{"formula": "B₂AlP₂N", "sg": "P3m1, No. 156", "xc": "DFT (PBE)", "mean density of states in a window of roughly ±0.2 eV centred on E_F [states/eV per atom]": 0.259}
{"formula": "Nb2MoReSeS7", "case": "sheet, +1.5% biaxial strain in its plane", "xc": "r2SCAN meta-GGA", "mean density of states in a window of roughly ±0.2 eV centred on E_F [states/eV per atom]": 0.226, "elastic strain energy [meV per atom]": 6.633, "avg. in-plane σ_2D (tension > 0) [N/m]": 2.277}
{"formula": "tin manganese iron oxide (SnMnFe₃O₇)", "sg": "P6₃, No. 173", "xc": "r2SCAN meta-GGA", "maximum atom-resolved spin moment [Bohr magnetons]": 3.660}
{"formula": "PbSrPI", "sg": "Pmm2, No. 25", "xc": "rev-vdW-DF2", "volume per atom [A^3/atom]": 45.1}